First-principles data

bare anatase TiO2(101), surface Ti atom (bonded to 5 O, and to O of the adsorbate; 0.7 Å below the adsorbate-free surface's top heavy atom) beside intact adsorbed acetic acid, coverage 0.86 per nm² / r2SCAN+rVV10 / shortest Ti–O bond: 1.82 Å / largest bonded Ti–O distance: 2.09 Å / Ti–O bond length to the adsorbate: 2.09 Å